First-principles data

1. Fe2CoNi [R3m], (11-20) surface, 7.4 Å film: HISS (remark: doubtful: the cells may differ in a second way, such as a distortion that only some of them made, so their differences needn't come from the stated change) WF 3.84 eV
2. Fe2ZnAl [I-4m2], (100) surface, 3.6 Å film: PBEsol+SOC WF 4.12 eV
3. LaAuGaAl2, (100)-cut slab, approximately 9 Å in thickness, {100}-oriented in the parent tetragonal frame, zinc in place of the outermost aluminum: HSE12s WF 3.75 eV
4. (001) Ti8Nb surface [I4/mmm], 8.0 Å thick film: vdW-DF2 WF 4.32 eV
5. (110) HgTl surface [Pm-3m], 10.6 Å thick film: HSE03+SOC WF 3.88 eV
6. Sc3MnC3 [Cmcm], (001) surface, 9.3 Å film: HSE06 WF 3.64 eV
7. (001) Hf2CN surface [I4_1/amd], 9.1 Å thick film: HSE06 (remark: doubtful) WF 2.73 eV
8. (100) LaZnAl surface [C2/m], 7.6 Å thick film: HSE06 WF 4.03 eV
9. (110) Co5Si surface [P4/mmm], 7.3 Å thick film: GGA-PBEsol WF 4.82 eV
10. (110) NaCl-type RuH surface, 7.0 Å thick film: r²SCAN WF 4.31 eV
11. Ta2Ru3IrAl2 [P4mm], (110) surface, 6.5 Å film: GGA-PBEsol WF 4.78 eV
12. (110) ScZr4N5 surface [I4/m], 10.1 Å thick film: r2SCAN+SOC WF 2.31 eV
13. (11-20) YAuSi surface [P-6m2], 6.4 Å thick film: r2SCAN+SOC WF 4.19 eV
14. (100) W2NiP3 surface [C2/m], 12.1 Å thick film: r2SCAN+SOC WF 4.66 eV
15. SrIrCoB2 [I-4m2], (100) surface, 7.5 Å film: BEEF-vdW WF 4.19 eV
16. (101) Ta2Ru3Al surface [P4/mmm], 11.8 Å thick film: TM WF 3.83 eV
17. (010) Sr3Mg2Al4 surface [C2/m], 4.8 Å thick film: optB88-vdW WF 2.51 eV
18. (11-20) Sc4InGeC2 surface [P-6m2], 6.6 Å thick film: r²SCAN WF 2.71 eV
19. Pd2AuZn, (110)-cut slab, ~9 Å thick, outermost Au replaced by Ag: r²SCAN WF 4.67 eV
20. (10-10) CuS2 surface [R-3m], 8.4 Å thick film: r2SCAN+D3(BJ)-ATM (remark: doubtful: the cells may differ in a second way, such as a distortion that only some of them made, so their differences needn't come from the stated change) WF 5.47 eV
21. Hf3Se [Cmcm], (110) surface, 10.1 Å film: N12 WF 3.32 eV
22. Ti3GaN [P4/mbm], (100) surface, 14.1 Å film: r2SCAN+SOC WF 2.65 eV
23. FeNb2S6 [C2/m], two-dimensional structure, 1-layer slab: r²SCAN WF 5.56 eV
24. PbSnSe2 [R3m], two-dimensional structure, 3 layers thick: HSE06 (remark: doubtful) WF 5.62 eV